Simulation summary

(010)-oriented PbSn5Te6 surface (C2/m), 6.7 Å thick film by SCAN -> workfunction 4.6 eV